DFT results

r²SCAN predicts that an O atom (bonded to 3 Ga; 3.02 Å from the defect) at an O vacancy (charge 0; the missing O was bonded to 3 Ga; nearest metals Ga at 1.5 Å, Ga at 1.8 Å, Ga at 2.4 Å, Ga at 2.9 Å and In at 3.6 Å) in a-InGaO (In:Ga = 1:5) (remark: such values missed their lab check; a learned potential made the glass) has a ¹⁷O quadrupole coupling constant (C_Q) of 4.84 MHz and an EFG tensor asymmetry of 0.45.

r2SCAN with HSE06 band edges gives interstitial gold in argutite (germanium dioxide) (dopant-favourable growth limit, μ_Au − μ_Au(elemental) = 0 eV) (remark: a lower state may be missing; not checked against measurements) a defect formation energy at the valence band maximum (q = +2) of 4.27 eV, a defect formation energy at the valence band maximum (q = +1) of 6.23 eV and a formation energy with the Fermi level at midgap of 8.03 eV.

r²SCAN gives an O atom (bonded to 2 Ga and 1 Zn; 3.43 Å from the defect) at interstitial H (charge +1; as a hydroxyl; nearest metals Ga at 2.5 Å, In at 2.5 Å, Ga at 2.8 Å, Zn at 2.9 Å and In at 2.9 Å) in amorphous In-Ga-Zn oxide (In:Ga:Zn = 2:1:3) (remark: not checked against measurements; a learned potential made the glass; without the cell's charged background, about 0.2 eV higher per unit of positive charge; with the core hole its sign may differ) an initial-state contribution to the O 1s binding energy shift from the average over O atoms in the defect-free film of -0.13 eV and an initial-state ΔBE(O 1s) vs. the same atom without the defect of 0.12 eV.

r2SCAN+rVV10 gives an MFM capacitor at 0 V (ferroelectric: tetragonal P4mm PbZr0.5Ti0.5O3 (001), both electrodes: Cu (001)) (16 cation planes thick, ending in (Zr,Ti)O2 below and PbO above, ordered alloy, fcc Cu strained to fit the film, single domain, polarized toward the top interface) (remark: not checked against measurements) an out-of-plane zero-field polarization of the structure at the film center of 82.0 μC/cm2, an electric displacement D at the film center of 81.2 μC/cm2, an out-of-plane lattice strain in the center of the film relative to bulk under the same in-plane strain of -0.1 % and an avg. out-of-plane polar cation–anion offset (bulk) of 0.42 Å.

LDA gives the P21/c monoclinic phase of Hf0.5Zr0.5O2 with Sr dopants on 3.12% of cation sites and W co-dopants on 3.12% (fully relaxed, single Hf15Zr15SrWO64 SQS) (remark: not checked against measurements) a theoretical bandgap energy (counting any defect levels) of 2.36 eV.

r2SCAN-D4/SMD//B3LYP-D4 gives the aqueous cleavage of the Si-N bond of Si(OPO(OH)2)(OH)2-NHSiH3 (a cluster model of nitride in phosphoric acid) by OH⁻ with N(CH3)4⁺ (3 further explicit waters, etchant at 1 mol/L, its parts already together, associative path) (remark: this method missed its lab check; the change with temperature is unreliable; ωB97M-V's Si-N barriers are far below those from measured etch rates) a log10 k (Eyring, per bond, k in s⁻¹, 80 °C, 1 M preassociated etchant) of 3.8.

HISS predicts that Mg on Ga's site with added H near the interface of Si3N4 on the polar faces of GaN (0.9 Å inside GaN from interface 1, Si3N4/GaN on the (0001) Ga face) (remark: one site in one model; its depth differs with its charge; not checked against measurements) has an energy released on binding a free H atom, with the defect in charge state 0 both before and after of 4.83 eV, a H binding energy Eb (free-atom reference, EF at the GaN VBM, positive = bound) of 4.83 eV, an energy gain on capture of a neutral H atom from vacuum (Fermi level at the centre of the GaN gap, positive if exothermic) of 4.19 eV and a H binding energy Eb (free-atom reference, positive if bound, EF at the GaN CBM) of 2.16 eV.

r²SCAN predicts that the W-W pair (W on Cu's site) in Cu (space group Fm-3m) (108-site supercell) (remark: not checked against measurements; the interaction reaches far, so further shells and periodic images may matter; only an order of magnitude, with no vibrational entropy) has a base-10 logarithm of the mass-action constant for pair formation at 100 °C (dilute solution, concentrations per host atom) of 15.0 and a base-10 logarithm of the mass-action constant for pair formation at 400 °C (dilute solution, concentrations per host atom) of 8.7.

r²SCAN predicts that Ga2O3 (space group R-3c) (corundum-type structure, in shear on (0001) along [-1100], other stresses relaxed) has an effective elastic constant of the slowest sound wave at shear strain γ = 14% of 41.1 GPa.

LDA on r2SCAN+rVV10 geometries predicts that a free-standing (100) film of body-centred-tetragonal AlN, space group P42/mnm, 6 cation layers thick (2×1 slab with H2O adsorbed on both sides, 3 per 33 Å² on each, indexed to a 5.3 × 5.3 × 3.1 Å cell) (remark: not checked against measurements) has a formation energy from bulk wurtzite (P63mc) and free H2O molecules at 0 K of -277.7 meV per cation and an energy of the bulk phase the film was cut from, relative to bulk wurtzite (P63mc) of 81.2 meV per cation.

PBEsol on HSE06 geometries gives an aluminum dopant on a hafnium site complexed with a titanium dopant on a hafnium site in orthorhombic hafnium oxide (space group Pca21, orthorhombic) (charge 0, spin 1/2, about C1 symmetry, nucleus: Al with 6 O at 1.88 to 2.03 Å, part of the defect, 1.88 Å from the atom with the most spin) (remark: a lower, rearranged state exists; the electron may be partly the host's own) an aluminum-27 nuclear quadrupole coupling eQV_zz/h of -5.81 MHz and a N↑ − N↓ in the atom's Voronoi cell of -0.007 electrons.

HISS gives a sulfur dopant on an oxygen site complexed with a tin dopant on a silicon site in α-quartz silica (space group P3221, trigonal) (M_tot = 1 μ_B at q = +3, M_tot = 0 μ_B at q = +2, metastable state at q = +2) (remark: it has rearranged away from the named sites; one charge is never the lowest (negative U); an unsure charge correction; such values missed their lab check) a reorganisation energy λ for q = +3, starting at the q = +2 equilibrium geometry of 1.64 eV, a Huang–Rhys factor S for relaxation in charge state +3 from the geometry of charge state +2 of 63, a 1D effective phonon energy ħΩ, charge +3, +3/+2 CCD of 22 meV, a reorganisation energy λ for q = +2, starting at the q = +3 equilibrium geometry of 1.56 eV, a Huang–Rhys factor S for relaxation in charge state +2 from the geometry of charge state +3 of 62 and a 1D effective phonon energy ħΩ, charge +2, +3/+2 CCD of 21 meV.

PBEsol + harmonic transition-state theory on rescaled r2SCAN geometries and vibrations gives nitrogen diffusing interstitially in trigonal tantalum hemicarbide (space group P-3m1, trigonal) (fastest diffusion direction, in the (001) plane, p(NH3) = p(H2) = 1 bar, assuming a dilute solution and no compound formation) (remark: not checked against measurements; one saddle of the network is mostly a move of host atoms, with an assumed prefactor; beyond the dilute limit, so only a formal value) a log₁₀ of the permeability Φ (atoms m⁻¹ s⁻¹) at 100 °C of -3.5, a log₁₀ of the permeability Φ (atoms m⁻¹ s⁻¹) at 400 °C of 8.5 and a log₁₀ of the permeability Φ (atoms m⁻¹ s⁻¹) at 800 °C of 14.3.

r²SCAN predicts that a near-interface Si vacancy at nitrided SiO2 on the polar faces of 4H-SiC (3.8 Å into the 4H-SiC from interface 2, the C face, (000-1), of 4H-SiC against nitrided SiO2, at a site bonded to 4 C) (remark: one site in one model; one charge is only metastable; the same calculation in HSE06 missed its lab check) has an Et − Ev (-3/-4), 4H-SiC of 3.02 eV.

HSE06 ΔSCF gives a Si atom (bonded to 3 Si at 2.33 to 2.34 Å and 1 Ge at 2.37 Å; 2.6 Å from the defect's centre; 8.9 Å into the Si0.75Ge0.25 from the interface) at interstitial H (charge -1; 8.9 Å into the Si0.75Ge0.25 from the interface) in a stack of SiO2/Si0.75Ge0.25(001) stack with the Si0.75Ge0.25 coherently strained to silicon (remark: atoms' shifts narrowly missed their lab check; one small model of the interface; the alloy is an ordered stand-in; the frozen core made Si's shifts 12% too large in test molecules) a Si 2p BE shift vs. the same atom without the defect of -0.55 eV.

r2SCAN-D4//ωB97X-D3(BJ) predicts that the protonolysis reaction WO2(NH2)Cl(g) + NH3(g) → WO2(NH2)2(g) + HCl(g) (remark: the same calculation in ωB97M-V missed its lab check on activation energies; the saddle lies below the separated products) has an activation enthalpy at 298 K relative to the separated reactants on the singlet surface of 44.6 kJ mol⁻¹.